{"compound": "gaseous TaF4(NiPr2)⁺", "system": "doublet, cation of: (diisopropylamido)tetrafluorotantalum", "method": "ωB97X-D3(BJ)", "remark": "the ion is at best metastable", "min. Ta-F distance (centre to ligand) [Å]": 1.823, "max. central atom-ligand distance d(Ta-F) [Å]": 1.866, "Ta-N internuclear distance [Å]": 2.162, "smallest F–Ta–F valence angle [deg]": 96, "maximum F–Ta–F valence angle [deg]": 159, "minimum bond angle θ(F–Ta–N) [deg]": 80}